Calculated properties

HISS predicts that interstitial hydrogen near the interface between amorphous Hf0.5Zr0.5O2 and the underlying amorphous SiO2 (1.3 Å deep in the amorphous SiO2 measured from interface #1, number of bonds: 1 to O for charge +1 e, 1 to Si for charge -1 e) (remark: one site in one model; the H stays a proton, with its electrons on the stack's own atoms; its depth differs with its charge; the same calculation in HSE06 missed its lab check) has a disproportionation energy U_eff for 2 D^q → D^(q+1) + D^(q−1), q = 0 of -2.93 eV.
r2SCAN with a full core hole predicts that an O atom (neighbours Ga at 1.92 Å (which has 5 O), Zn at 1.98 Å (5 O), Zn at 2.02 Å (4 O), In at 2.24 Å (6 O)) in InGaZnO4 in the amorphous phase (defect-free, quenched sample 7, rearranged to a lower-energy structure, broadened by 1 eV, energy axis aligned to the experimental ZnO peak) (remark: such values missed their lab check; a learned potential made the glass) has a leading-edge position of the O K-edge XAS at σ_abs = 0.25 Mb of 532.12 eV, an O K-edge XAS intensity-weighted average energy (IWAE, 528–548 eV) of 538.80 eV, a position of the 1st of 3 absorption peaks at the O K edge of 534.7 eV, a photon energy of O K-edge absorption peak 2 of 3 of 538.5 eV and an O K-edge XAS peak energy E_peak (3rd of 3) of 541.3 eV.
r2SCAN+rVV10//rev-vdW-DF2 gives adsorbed SiF2I2 on Si-terminated Mo3Si(110) (remark: the same calculation in rev-vdW-DF2 missed its lab check; some starts fell apart, so it may be short-lived) a surface binding energy of the adsorbate, Eb (negative if bound) of -1.65 eV and a formation energy ΔEf with respect to gaseous HF, SiH4, HI and H2 of -5.64 eV.
RPBE//rev-vdW-DF2 predicts that the reaction Ti(CH3C(CH2)CH3)CpCl2* → TiCpCl2* + CH3C(CH2)CH3* on Al-terminated Al3Ti(110) (remark: the barrier may be far too high, as the path may not begin at the reactant's lowest pose; the top lies below the separated reactants or products) has a barrier height from the adsorbed reactant to the transition state of -0.31 eV.
harmonic transition-state theory on RPBE//rev-vdW-DF2 gives the dissociation of adsorbed CH3CCH2 into adsorbed CH2CCH2 and H on the Ni/Si-terminated NiSi(111) surface a log10 kf(200 °C) in s⁻¹ of -3.0, a log10 kf(300 °C) in s⁻¹ of -0.2, a log10 kf(400 °C) in s⁻¹ of 1.8 and a log10 kb (s⁻¹ per site, unit coverages) at 300 °C of 2.4.
r2SCAN molecular dynamics gives the recoil ejection of Si from the surface of Si(111), with one H on each top Si atom (kick along the outward normal to the Si atom, which has 4 Si-Si bonds to the surface and lies 2.26 Å below the highest atom, 1.15 nm² cell at 0 K) (remark: this method missed its lab check on differences between elements' cohesive energies; from the kinematics of one elastic head-on hit from behind, so not a sputtering threshold) a kinematic minimum of the He ion energy for producing the threshold recoil of 29.6 eV, a kinematic minimum of the Ne ion energy for producing the threshold recoil of 13.3 eV, a kinematic minimum of the Ar ion energy for producing the threshold recoil of 13.3 eV, a kinematic minimum of the Kr ion energy for producing the threshold recoil of 17.2 eV, a kinematic minimum of the Xe ion energy for producing the threshold recoil of 22.3 eV and a threshold incident electron energy Eth for knock-on ejection of 145 keV.
RPBE//rev-vdW-DF2 gives an adlayer of atomic O on Si-terminated HfSi(210) (axes b < c < a) (1.07 nm² cell) (remark: not checked against measurements) an adsorbate formation energy averaged over the layer, 13.1 nm⁻², with the chemical potential set by O2(g) of -3.45 eV and an adsorbate formation energy averaged over the layer, 15.0 nm⁻², with the chemical potential set by O2(g) of -3.40 eV.
HSE gives tetragonal (P42/nmc) Hf0.5Zr0.5O2 with Al on 3.12% of the cation sites, Y on 3.12% of the cation sites and compensating vacancies on 1.56% of the O sites (stress-free, one quasi-random Hf15Zr15AlYO63 cell) (remark: the same calculation in r2SCAN+rVV10 missed its lab check; the tetragonal cell is distorted, and is tetragonal only on average) a ⟨ε^S⟩, static relative permittivity of 42.5, a minimum principal value of the static relative permittivity tensor at fixed strain of 19.4, an ε2^S (static, ε1^S ≤ ε2^S ≤ ε3^S, principal values) of 39.6 and an ε_max^S (static, largest principal value) of 68.7.